We ran perturbation theory (r²SCAN) on AsBaCdI (space group P-3m1, trigonal) (temperature: 300, bands: hse06, carriers: electrons, doping: 19) and found that its electronic permittivity, as AMSET was given it is 6.8. When ZnBe4S5 (space group I-4) (temperature: 900, bands: hse06, carriers: holes, doping: 19) is calculated with perturbation theory (r²SCAN), the electronic permittivity, as AMSET was given it is 5.1. When ScSe2Tl (space group R-3m, rhombohedral) (temperature: 600, carriers: electrons, doping: 19) is calculated with DFT-r2SCAN, the electronic permittivity, as AMSET was given it is 9.0. When tetragonal TlInTe2 (space group I4/mcm) (temperature: 300, carriers: electrons, doping: 19) is calculated with DFT-r2SCAN, the electronic permittivity, as AMSET was given it is 11.2. When Bi2S3 (space group R-3m) (temperature: 300, bands: hse06, carriers: electrons, doping: 19) is calculated with perturbation theory (r²SCAN), the electronic permittivity, as AMSET was given it is 11.5. When AgBI4 (space group I-4, tetragonal) (temperature: 300, bands: hse06, carriers: holes, doping: 19) is calculated with perturbation theory (r²SCAN), the electronic permittivity, as AMSET was given it is 4.3. We ran perturbation theory (r²SCAN) on LiBiS2 (space group R-3m) (temperature: 300, bands: hse06, carriers: holes, doping: 19) and found that its electronic permittivity, as AMSET was given it is 8.7. We ran perturbation theory (PBEsol) on CsNdO2 (space group P63/mmc) and found that its electronic permittivity, as AMSET was given it is 4.3. When HgO2Sr (space group R-3m, rhombohedral) (temperature: 300, bands: hse06, carriers: holes, doping: 19) is calculated with perturbation theory (r²SCAN), the electronic permittivity, as AMSET was given it is 3.5. When RbSe2Sm (space group R-3m, rhombohedral) is calculated with perturbation theory (PBEsol), the electronic permittivity, as AMSET was given it is 5.8. When NaS2Sc (space group Fd-3m, cubic) (temperature: 300, bands: hse06, carriers: holes, doping: 19) is calculated with perturbation theory (r²SCAN), the electronic permittivity, as AMSET was given it is 5.6. When AgErTe2 (space group P-42_1m, tetragonal) is calculated with perturbation theory (PBEsol), the electronic permittivity, as AMSET was given it is 12.3. We ran perturbation theory (PBEsol) on HoS2Tl (space group R-3m, rhombohedral) (temperature: 300, carriers: holes, doping: 19) and found that its electronic permittivity, as AMSET was given it is 7.7. We ran perturbation theory (r²SCAN) on sulvanite-type Cu3S4Ta (temperature: 300, bands: hse06, carriers: electrons, doping: 19) and found that its electronic permittivity, as AMSET was given it is 5.8. We ran DFT-r2SCAN on calcite-type BInO3 (space group R-3c, rhombohedral) (temperature: 300, carriers: electrons, doping: 19) and found that its electronic permittivity, as AMSET was given it is 3.4, its static permittivity, as AMSET was given it is 9.4, its polar phonon's effective energy is 50 meV and its longitudinal modulus, as AMSET was given it is 277 GPa. We ran perturbation theory (r²SCAN) on BeClI (space group Immm, orthorhombic) (temperature: 300, bands: hse06, carriers: holes, doping: 19) and found that its electronic permittivity, as AMSET was given it is 3.0.